Simulation summary

hexagonal Laves phase CaMg₂, r2SCAN structure by LAK => mean Fermi velocity 6.28 ×10⁵ m/s
FeB-type hafnium monosilicide, r2SCAN structure, axes b < c < a by DFT-r2SCAN => mean Fermi velocity 5.70 ×10⁵ m/s
LiPt₂ (space group Fd-3m, no. 227), r2SCAN structure by DFT-HSE06 => mean Fermi velocity 9.79 ×10⁵ m/s
BaRh₃Pb₆ (space group Cmcm, no. 63), r2SCAN structure, axes c < a < b by r2SCAN with spin–orbit coupling => mean Fermi velocity 4.48 ×10⁵ m/s
YPdSn (space group Pnma, no. 62), r2SCAN structure, axes b < a < c by LAK => mean Fermi velocity 5.72 ×10⁵ m/s
Sr₇Au₃ (space group P6₃mc, no. 186), r2SCAN structure by DFT-PBEsol => mean Fermi velocity 2.60 ×10⁵ m/s
AlB2-type yttrium diboride, r2SCAN structure by DFT-PBEsol => mean Fermi velocity 6.33 ×10⁵ m/s
LaRhGe2 (space group Cmcm), r2SCAN structure, axes c < a < b by DFT-HSE06 => mean Fermi velocity 7.76 ×10⁵ m/s
MAX-phase Ti₂GaC, r2SCAN structure by r2SCAN with spin–orbit coupling => mean Fermi velocity 5.15 ×10⁵ m/s
bcc strontium, r2SCAN structure by DFT-r2SCAN => mean Fermi velocity 4.05 ×10⁵ m/s
Ca4Pd4Si3 (space group C2/c), r2SCAN structure, axes b < c < a by DFT-PBEsol => mean Fermi velocity 3.92 ×10⁵ m/s
NaPd₃H₂ (space group Cmmm, no. 65), r2SCAN structure, axes c < a < b by DFT-PBEsol => mean Fermi velocity 6.04 ×10⁵ m/s
Pd2Ga (space group Pnma), r2SCAN structure, axes b < a < c by r2SCAN with spin–orbit coupling => mean Fermi velocity 6.06 ×10⁵ m/s
CrB-type ZrPt, r2SCAN structure, axes a < c < b by DFT-HSE06 (remark: the lattice has imaginary phonons at 295 K in one or more functionals) => mean Fermi velocity 6.44 ×10⁵ m/s
Ni₁₃In₉ (space group C2/m, no. 12), r2SCAN structure, axes b < c < a by DFT-PBEsol => mean Fermi velocity 3.32 ×10⁵ m/s
Heusler LuPd₂In, r2SCAN structure by DFT-PBEsol => mean Fermi velocity 7.73 ×10⁵ m/s
HfNi₂Si₂ (space group I4/mmm, no. 139), r2SCAN structure by DFT-HSE06 => mean Fermi velocity 7.81 ×10⁵ m/s
beta-IrSn₄, r2SCAN structure by LAK => mean Fermi velocity 7.55 ×10⁵ m/s
Y₄C₅ (space group Pbam, no. 55), r2SCAN structure, axes c < a < b by DFT-PBEsol => mean Fermi velocity 4.42 ×10⁵ m/s
Y₂CdGe₂ (space group P4/mbm, no. 127), r2SCAN structure by DFT-HSE06 => mean Fermi velocity 6.12 ×10⁵ m/s
LuNi4B (space group P6/mmm), r2SCAN structure by DFT-r2SCAN => mean Fermi velocity 4.38 ×10⁵ m/s
D024 TiPd3 (space group P63/mmc), r2SCAN structure by r2SCAN with spin–orbit coupling => mean Fermi velocity 4.19 ×10⁵ m/s
SrPdGe₃ (space group I4mm, no. 107), r2SCAN structure by DFT-HSE06 => mean Fermi velocity 9.62 ×10⁵ m/s
gallium (space group Cmce, no. 64), r2SCAN structure, axes a < c < b by r2SCAN with spin–orbit coupling => mean Fermi velocity 12.6 ×10⁵ m/s